Calculated properties

- AuGeTe (Pmn2_1): r²SCAN+D4 shear modulus 14 GPa, Young's modulus 38 GPa
- SnIn2ZnP4 (I-42m): DFT-r2SCAN shear modulus 38 GPa, Young's modulus 97 GPa
- NiGeSi (F-43m): RPBE (remark: on (111)) double layer's capacitance in RPBE 14.6 μF/cm², potential of zero charge in RPBE -0.25 V
- anti-Ruddlesden-Popper Sr4Sb2O (I4/mmm): DFT-HSE06 calculated least direct gap 1.71 eV